Ru2Pt (P-3m1, no. 164), cell parameters taken from Ru2Co
functional: vdW-DF-cx
average DOS within approximately ±0.2 eV of the Fermi level: 0.912 states/eV per atom
mean Fermi speed: 5.697 10⁵ m/s

MoZn7 (Fm-3m, no. 225)
functional: revTPSS
average DOS within approximately ±0.2 eV of the Fermi level: 0.288 states/eV per atom

SnSiGe2 (R3m), +0.5% biaxial strain in the (10-10) plane
functional: PBEsol
average DOS within approximately ±0.2 eV of the Fermi level: 0.065 states/eV per atom
strain energy per atom: 0.448 meV atom⁻¹
average in-plane normal stress (+ tensile, − compressive): 0.641 GPa

Ni6GeSi (P4/mmm), -3.6% biaxial strain in the (001) plane
functional: PBE
remark: doubtful
average DOS within approximately ±0.2 eV of the Fermi level: 0.405 states/eV per atom

VSSe (P-6m2, no. 187), cell parameters taken from MoSSe
functional: LDA
average DOS within approximately ±0.2 eV of the Fermi level: 0.839 states/eV per atom
spin polarisation near the Fermi level: -10.33 %
maximum atom-resolved spin moment: 0.506 Bohr magnetons

Ni4SiGe (P-6m2, no. 187)
functional: rVV10
average DOS within approximately ±0.2 eV of the Fermi level: 0.576 states/eV per atom

TiSnS3Se (P3m1, no. 156)
functional: LDA
average DOS within approximately ±0.2 eV of the Fermi level: 0.639 states/eV per atom
maximum atom-resolved spin moment: 0.000 Bohr magnetons

Co2NiFe (I4/mmm, no. 139)
functional: PBEsol
average DOS within approximately ±0.2 eV of the Fermi level: 0.978 states/eV per atom
mean Fermi speed: 3.105 10⁵ m/s
spin polarisation near the Fermi level: -63.87 %
maximum atom-resolved spin moment: 2.507 Bohr magnetons
orientationally averaged unscreened plasma frequency: 6.277 eV
ab-plane unscreened plasma frequency: 6.161 eV